1. ZrF4 (bulk) [C2/c], etch reaction ZrF4(s) + CH4(g) → ZrF3(CH3)(g) + HF(g): ωB97M-V//r²SCAN+rVV10 (remark: only r2SCAN+rVV10 has a lab check's verdict) overall reaction energy per atom removed 4.95 eV
2. gas-phase reaction of TaCl5 with (CH3)3CNH2 to form Ta((CH3)3CNH)Cl4 by proton transfer and HCl elimination: ωB97M-V//ωB97X-D3(BJ) (remark: this method missed its lab check on transition metals' reaction enthalpies) reaction enthalpy at 298 K 10.4 kJ/mol, Gibbs energy of reaction at 100 °C and 1 bar 18.1 kJ/mol, Gibbs energy of reaction at 200 °C and 1 bar 20.6 kJ/mol, Gibbs energy of reaction at 300 °C and 1 bar 23.0 kJ/mol, Gibbs energy of reaction at 400 °C and 1 bar 25.3 kJ/mol